Calculated properties

With SevenNet-0 (machine-learned potential), we obtain for Sb6O8S in R-3, rhombohedral a cell volume per atom of 18.6 Å3/atom.
Calculations on rubidium cesium mercury arsenide (RbCsHg2As2) in P-3m1, trigonal with PBE0 yield a cell volume per atom of 34.2 Å3/atom.
With optPBE-vdW, we obtain for In3PAsSb in Cm, monoclinic a cell volume per atom of 31.0 Å3/atom.
Calculations on FeCu2Sn4 in I4/mmm with HSE06 yield a cell volume per atom of 18.8 Å3/atom.